Simulation summary

the gas-phase ligand exchange Zr(N(CH3)2)4 + AlCl3 → Zr(N(CH3)2)3Cl + Al(N(CH3)2)Cl2; ωB97X-D3(BJ); reaction entropy at 298 K and 1 bar -3.0 J/(mol K); zero-point contribution to the reaction enthalpy 6.4 kJ/mol
H transfer from adsorbed CH₃CNCH₃ to the Ni/Si-terminated NiSi(010) surface (unit cell with b < a < c) to give CH₃CNCH₂* and H*; harmonic transition-state theory on RPBE//rev-vdW-DF2; log10 of the forward rate constant in s⁻¹ (200 °C) 2.0; log10 of the forward rate constant in s⁻¹ (300 °C) 3.7; log10 of the forward rate constant in s⁻¹ (400 °C) 4.9; log10 of the backward rate constant in s⁻¹ (300 °C, per site at unit coverages) 7.4
α-cristobalite SiO₂(101) surface with 4.9 single silanol groups per nm², surface O atom (bonded to H and Si, and to Y of the adsorbate; donating an H bond to O; level with the adsorbate-free surface's top heavy atom) beside the adsorbed product of the step O-Y(MeCp)2* + O3 → O-Y(MeCp)(MeCpO3)* (earlier: Y(MeCp)3 binds at O-H and loses MeCp as MeCpH), coverage 0.61 per nm²; HSE06 ΔSCF on r2SCAN+rVV10 geometries (remark: its lab check passed, but had no case like this; the product may have lower forms); core-level O 1s binding energy (from the vacuum level of the adsorbate-free surface, calibrated to one measured line) 539.09 eV; core-level O 1s binding-energy shift (relative to the substrate's own line) 1.14 eV
amorphous oxide with a metal composition of In:Ga:Zn = 2:1:2, O atom (bonded to 1 In, 2 Ga and 1 Zn; 2.93 Å from the defect) at an O vacancy holding two H (charge +2; as one H on metal and a hydroxyl; the missing O was bonded to 1 In, 1 Ga and 1 Zn; nearest metals Ga at 1.7 Å, In at 2.3 Å, Zn at 2.4 Å, In at 3.3 Å and Zn at 3.4 Å); LAK on r2SCAN geometries (remark: such values missed their lab check; a learned potential made the glass); quadrupole coupling C_Q of ¹⁷O 1.26 MHz
the gas-phase abstraction Pt(acac)2 + O → Pt(CH3C(O)CHC(CH2)O)(acac) + OH, acac: acetylacetonate; ωB97M-V//ωB97X-D3(BJ) (remark: this method missed its lab check on transition metals' reaction enthalpies); reaction enthalpy at 298 K -34.4 kJ/mol; Gibbs energy of reaction at 100 °C and 1 bar -46.2 kJ/mol; Gibbs energy of reaction at 200 °C and 1 bar -49.9 kJ/mol; Gibbs energy of reaction at 300 °C and 1 bar -53.7 kJ/mol; Gibbs energy of reaction at 400 °C and 1 bar -57.6 kJ/mol
amorphous indium-gallium oxide (1:1 In:Ga), O atom (bonded to 2 In and 1 Ga; 3.10 Å from the defect) at an O vacancy holding two H (charge +2; as one H on metal and a hydroxyl; the missing O was bonded to 3 In and 1 Ga; nearest metals In at 2.0 Å, In at 2.2 Å, Ga at 2.4 Å, In at 2.8 Å and In at 3.8 Å); r2SCAN meta-GGA (remark: not checked against measurements; a learned potential made the glass; without the cell's charged background, about 0.2 eV higher per unit of positive charge; with the core hole its sign may differ); initial-state O 1s binding-energy shift (relative to its element's mean in the defect-free film) 0.09 eV; initial-state O 1s binding-energy shift (relative to the same atom without the defect) 0.04 eV
tantalum (Ta) (space group Im3̄m, cubic), interstitial sulfur atom (Sᵢ), most stable site, S next to 6 Ta, S taken from S2 gas; r2SCAN+rVV10 on rescaled r2SCAN geometries (remark: not checked against measurements); solution energy (without zero-point energy) -1.21 eV; solution energy (with zero-point energy from r2SCAN) -1.15 eV
anatase titanium dioxide (space group I4₁/amd, tetragonal), chromium at the titanium position (Cr_Ti), net spin 1 μB at charge +3 and 2 μB at charge +2; HSE06 + one-dimensional multiphonon theory (remark: the same atoms are lower as another defect; the spin is unsure; the carrier changes its orbital on the way; from an extrapolated curve; other routes probably dominate; such values missed their lab check badly, and real capture can be far faster); direct multiphonon capture cross-section at 300 K (electron capture at charge +3) 9.6e-23 cm²; direct multiphonon capture cross-section at 150 K (electron capture at charge +3) 1.8e-23 cm²; direct multiphonon capture cross-section at 450 K (electron capture at charge +3) 6.7e-22 cm²; direct multiphonon capture coefficient at 300 K (electron capture at charge +3) 1.2e-15 cm³/s; activation energy of the capture cross-section near 300 K (electron capture at charge +3) 0.10 eV
reaction Ru(C6H6)(tmm)* → Ru(cyclo[CCHCHCHCHCH])(tmm)* + H* on Ru(0001), tmm: trimethylenemethane; harmonic transition-state theory on rev-vdW-DF2 (remark: this method missed its lab check on barriers; an adsorbate's ring lies on the surface, and has nearly left its metal); log10 of the backward rate constant in s⁻¹ (300 °C, per site at unit coverages) -20.9
interstitial H in the HfO₂/Si(001) interface region, 6.9 Å into the amorphous HfO2 from interface 2, the lower (001) face of Si against HfO2, bonded to 1 O at charge +1, bonded to 2 Hf at charge -1; HSE06 hybrid DFT (remark: one site in one model; one charge is only metastable; this method missed its lab check); transition level below conduction band of amorphous HfO2 (+1/-1) 1.67 eV
zircon-type ZrSiO₄, lanthanum at the zirconium position paired with the oxygen vacancy (La_Zr–V_O), charge 0, spin 1/2, about Cs symmetry, nucleus: O with 1 Si at 1.61 Å and 2 Zr at 2.22 to 2.26 Å, 1.61 Å from the atom with the most spin; HSE06 hybrid DFT (remark: this charge is never the stable one); isotropic ¹⁷O hyperfine coupling a -54.8 MHz; axial ¹⁷O hyperfine coupling b (A∥ = a + 2b) -14.1 MHz; quadrupole coupling eQVzz/h of ¹⁷O 3.48 MHz; field-gradient asymmetry η 0.85; net spin on the atom (in its Voronoi cell) 0.088 electrons; net s spin on the atom (in its PAW sphere) 0.006 electrons
layered hexagonal (held flat) AlN with Zn on 8.33% of the cation sites and Ti on 8.33% of the cation sites, clamped to the wurtzite phase's (0001) plane at +3% biaxial strain, one quasi-random Al40Zn4Ti4N48 cell; r2SCAN+rVV10; effective coordination number of N 4.1; mean bond length of N 1.911 Å
Si(110) covered with hydrogen except at the reacting site, band of the rock of SiH2 bonded to C and Ge (mixed with the rock of CH3 bonded to Si; one mode per cell) at the reacting site after the step SiH3CH3(g) → SiH2CH3* + H* (at two bonded surface atoms (bare Ge and bare Ge)), 1.3 nm² cell; DFT (PBEsol) (remark: not checked against measurements; the product may have lower forms; rough, from few k-points); infrared intensity (per cell, summed over both in-plane directions) 1.6 km/mol
3R-molybdenum disulfide, gallium at the molybdenum position (Ga_Mo); DD-RSH-CAM (remark: a charge may not be stable; this method missed its lab check); transition level below conduction band (-2/-3) 0.11 eV
cadmium telluride (CdTe), tantalum at the cadmium position (Ta_Cd), net spin 0 μB at charge +3 and 1 μB at charge +2; HSE06 hybrid DFT; mass-weighted displacement ΔQ between the charge states (+3/+2) 3.67 amu^½ Å; largest displacement of an atom between the charge states (+3/+2) 0.09 Å
(100)-oriented Si₀.₅Ge₀.₅ with a 2×1 surface whose dimer atoms each carry one H, etch step (*GeH)(*Si)2Si(OH) + H2O(g) → (*Si)2Si(OH)2 + *GeH2 (H2O breaking the Si-Ge dimer bond), at the Si that starts bonded to O at 1.66, Si at 2.35, Si at 2.36 and Ge at 2.47 Å, whose 2.47 Å bond breaks, 1.22 nm² cell; transition-state theory on rev-vdW-DF2//r2SCAN+rVV10 (remark: r2SCAN+rVV10 missed its lab check on barriers; one random arrangement of the alloy); log10 of the rate constant of crossing the barrier in s⁻¹ (from the adsorbed state, 25 °C) -7.1; log10 of the rate constant of crossing the barrier in s⁻¹ (from the adsorbed state, 250 °C) 0.8; log10 of the rate constant of crossing the barrier in s⁻¹ (from the adsorbed state, 600 °C) 5.0
4H-silicon carbide, aluminum at the silicon position paired with carbon on the silicon site (Al_Si–C_Si), 4H polytype, charge 0, spin 1/2, on the quasi-cubic site of Si and the quasi-cubic site of Si, about C1 symmetry, nucleus: Si with 4 C at 1.87 to 1.94 Å, 1.94 Å from the atom with the most spin; DD-PBE0 on HSE06 geometries (remark: the isotropic part lacks core polarization); isotropic ²⁹Si hyperfine coupling a 24.9 MHz; axial ²⁹Si hyperfine coupling b (A∥ = a + 2b) -2.20 MHz
clean amorphous InGaZnO₄ after replacing O with 2 F at 0.9 nm⁻², recoil ejection of InF from the surface, kick along the outward normal to the group InF as a whole with ligands that it shared with its neighbours, which has 3 In-O and 1 F-Ga bonds to the surface and whose In lies 1.10 Å below the highest atom, 1.16 nm² cell at 0 K; r2SCAN meta-GGA (remark: not checked against measurements; a learned potential made the glass); frozen-atom removal energy (to take neutral InF far away with every atom frozen) 7.27 eV
amorphous indium-gallium oxide (1:5 In:Ga), O atom (bonded to 1 In and 2 Ga at 1.88 to 2.14 Å), defect-free, quenched sample 8; r2SCAN meta-GGA (remark: such values missed their lab check; a learned potential made the glass); quadrupole coupling C_Q of ¹⁷O 5.42 MHz; field-gradient asymmetry η 0.43
TiN(111) with a full NH adlayer extending the nitrogen sublattice, O atom (in CH3O3S, which has no bond to the surface; bonded to S; accepting an H bond from N; one of 3 alike) of reacted MeSO3H (split into CH3O3S (with no bond to the surface) and H (on N)), coverage 1.08 per nm²; r2SCAN on r2SCAN+rVV10 geometries (remark: an idealized termination; other products may be lower); Bader charge of O (ground state) -1.38 e
β-PbF₂(111) surface, reaction Pb* + 2 F* + HNMe2(g) → Pb vacancy + PbF(NMe2)(g) + HF(g) at a top Pb atom (originally bonded to 7 F), 1.35 nm² cell; rev-vdW-DF2//r2SCAN+rVV10 (remark: r2SCAN+rVV10 missed its lab check on which materials etch; may include a rearrangement of the surface; the vacancy's form may be peculiar to r2SCAN+rVV10); overall reaction energy per atom removed 3.96 eV
Y₂Si₂O₇ with an amorphous structure, reaction Y-O + NH3 → Y-NH2 + H-O of one molecule with one Y-O bond, at one 2.37 Å bond picked as typical, with the attacked Y bonded to 7 O, and the leaving O to 1 Si and 2 Y at angles of 87° and 129° to the bond, at the transition state; r2SCAN+rVV10 (remark: a learned potential made the glass; other bonds change too; the attacked bond doesn't fully break); Bader charge of the attacked Y 2.27 e; Bader charge of the leaving O -1.48 e; Bader charge of the molecule's N -1.41 e; Bader charge of the transferred H 0.64 e
formation of Mo(NH₂)Br₂* and HBr* from Mo(NH₂)Br₃* and H* on the (001) facet of β-Mo₂N terminated by both molybdenum and nitrogen; r2SCAN+rVV10//rev-vdW-DF2 (remark: this method puts whole depositions too far uphill; may include the slab's own magnetism); reaction energy (each species adsorbed separately) 2.57 eV
cleavage of the Si–Si bond in the Si cluster model SiH(SiH₃)₂-SiH₃ by HF in water, 6 further explicit waters, etchant at 1 mol/L, direct path with no adduct; PBE0-D3(BJ)/SMD//B3LYP-D4 (remark: this method missed its lab check; the change with temperature is unreliable); log10 of the Eyring rate per bond in s⁻¹ (80 °C, 1 mol/L of etchant) -7.5